crystal & case & functional & remark & shortest bond length W-F [Å] & longest bond length W-F [Å] & bond length W-Al (to the surface) [Å] & height above the adsorbate-free surface's top heavy atom [Å] \\
\hline
bare Al(111) & W atom (in F5W; bonded to 5 F, and to Al of the surface) of the adsorbed product of the step WF6 → WF5* + F*, coverage 0.91 per nm² & r2SCAN+rVV10 & the product may have lower forms & 1.88 & 2.06 & 2.60 & 2.1 \\